First-principles data

Tl2Hg3S4 (C2/c, #15)
functional: r2SCAN+rVV10
density: 8.24 g/cm³
energy above competing phases: -11 meV/atom
cohesive energy: 2.43 eV/atom

DyNiBi (F-43m)
functional: r2SCAN meta-GGA
density: 10.76 g/cm³
energy above competing phases: -29 meV/atom

SrGa2P2 (R-3m, #166)
functional: rev-vdW-DF2
density: 4.26 g/cm³
energy above competing phases: 9 meV/atom

CaC (C2/m)
functional: vdW-DF-cx
density: 1.99 g/cm³
energy above competing phases: 135 meV/atom
states at Fermi level: 0.52 per eV per atom

K3In4Bi4 (C2/m, #12)
functional: r2SCAN+rVV10
density: 5.88 g/cm³
cohesive energy: 2.46 eV/atom
states at Fermi level: 0.195 per eV per atom

Ta2VC3 (P-3m1)
functional: r2SCAN meta-GGA
density: 11.85 g/cm³
energy above competing phases: 48 meV/atom
cohesive energy: 7.85 eV/atom
states at Fermi level: 0.31 per eV per atom

W2Si (P-31m, #162)
functional: r2SCAN meta-GGA
density: 12.40 g/cm³
energy above competing phases: 745 meV/atom
cohesive energy: 6.29 eV/atom
states at Fermi level: 0.33 per eV per atom

B20 RuGe (P213, #198)
functional: r2SCAN meta-GGA
density: 10.09 g/cm³
energy above competing phases: 7 meV/atom
cohesive energy: 5.35 eV/atom

Cu2ZnSiSe3S (Cm)
functional: r2SCAN meta-GGA
density: 5.02 g/cm³
energy above competing phases: 9 meV/atom
cohesive energy: 3.59 eV/atom

Li2Cu2MgSi4O12 (P-1, #2)
functional: r2SCAN+U
density: 3.63 g/cm³
energy above competing phases: 10 meV/atom

Na5Au10Ga16 (P63/m, #176)
functional: r2SCAN meta-GGA
density: 9.28 g/cm³
energy above competing phases: -2 meV/atom
cohesive energy: 3.04 eV/atom
states at Fermi level: 0.23 per eV per atom

YGa2S4 (R-3m)
functional: r2SCAN+rVV10
density: 3.74 g/cm³
energy above competing phases: 165 meV/atom
cohesive energy: 4.46 eV/atom
states at Fermi level: 0.40 per eV per atom

Ca2CdN2 (I4/mmm)
functional: r2SCAN meta-GGA
density: 4.25 g/cm³
energy above competing phases: 11 meV/atom

Zr6Tc5Pt (Immm)
functional: r2SCAN meta-GGA
density: 9.63 g/cm³
energy above competing phases: -12 meV/atom
cohesive energy: 6.50 eV/atom
states at Fermi level: 0.64 per eV per atom

AcIn5 (P4/mmm, #123)
functional: r2SCAN meta-GGA
density: 7.79 g/cm³
energy above competing phases: 79 meV/atom
cohesive energy: 2.90 eV/atom
states at Fermi level: 0.35 per eV per atom

Ti4GaC3 (P63/mmc)
functional: r2SCAN meta-GGA
density: 5.18 g/cm³
energy above competing phases: -3 meV/atom
cohesive energy: 6.49 eV/atom
states at Fermi level: 0.22 per eV per atom